First-principles data

intermetallic ZrW2Mo5 (space group I4/mmm, #139), keeping the TaW2Mo5 lattice
functional: r2SCAN meta-GGA
electronic density of states near the Fermi level (within about 0.2 eV): 0.500 states/eV per atom